First-principles data

formula	symmetry	method	formation energy [eV/atom]
CsKMnI4	P2_1/m, monoclinic	r2SCAN+U+rVV10	-1.4
KPbInF6	Imma, orthorhombic	DFT (r2SCAN)	-2.7
Ba6In2O	Fm-3m, cubic	DFT (r2SCAN)	-0.9
HSeF	P1, triclinic	r2SCAN+rVV10	-1.0
Zn5GaAl2	Immm, orthorhombic	DFT (r2SCAN)	0.1
NiSiSe	Pca2_1, orthorhombic	DFT (r2SCAN)	-0.3
Y4Pd3Au	Pmm2, orthorhombic	DFT (r2SCAN)	-0.9
Rb4Ag2SbAs	Amm2	r2SCAN+rVV10	-0.5
KNaOsCl6	P312	r2SCAN+rVV10	-1.4
Y6Mg9Co2	Pnnm	DFT (r2SCAN)	-0.1
C14H15IO4S	P-1, triclinic	r2SCAN+rVV10	-0.2
Tl3Tb2YTe6	C2/m	r2SCAN+rVV10	-1.2
NaBaNiH3	P6_3/mmc, hexagonal	DFT (r2SCAN)	-0.4
Li2CePaSe4	P2/m, monoclinic	DFT (r2SCAN)	-1.7
PbLuCuS3	Cmcm, orthorhombic	DFT (r2SCAN)	-1.3
KC3O4N5	P2_1/c, monoclinic	DFT (r2SCAN)	-0.1